Computed values

Q: What does r²SCAN+rVV10 give for Ba2C3 in C2/m?
A: The density is 5.05 g/cm³ and the cohesive energy is 5.64 eV/atom.

Q: What does r²SCAN+rVV10 give for trigonal CaPb$_{2}$CdTe$_{2}$O$_{12}$ in P$\bar{3}$, #147?
A: The shear modulus is 48 GPa and the Young's modulus is 126 GPa.

Task: estimate the HSE06 result for rhombohedral Mg$_{3}$WO$_{6}$ in R$\bar{3}$, #148.
Answer: volume 10.9 Å³ per atom

Q: What does HSE06 give for tetragonal Si$_{4}$P$_{2}$S$_{5}$ in P4$_{2}$/mcm, #132?
A: The calculated least direct gap is 3.60 eV, the density is 1.30 g/cm³ and the energy above competing phases is 16 meV/atom.

Q: What does r²SCAN give for trigonal Ca$_{3}$Mg$_{2}$Cu$_{2}$As$_{4}$ in P$\bar{3}$m1, #164?
A: The shear modulus is 45 GPa and the Young's modulus is 109 GPa.

Q: What does r²SCAN give for rhombohedral CsNdTeSe in R3m, #160?
A: The shear modulus is 18 GPa and the Young's modulus is 46 GPa.

Q: What does r²SCAN give for tetragonal FeRuGe$_{3}$ in P$\bar{4}$c2, #116?
A: The density is 8.57 g/cm³, the energy above competing phases is 119 meV/atom and the cohesive energy is 4.58 eV/atom.

Task: estimate the r²SCAN+rVV10 result for monoclinic AlV(P$_{2}$O$_{7}$)$_{2}$ in P2$_{1}$, #4.
Answer: energy of formation -2.53 eV per atom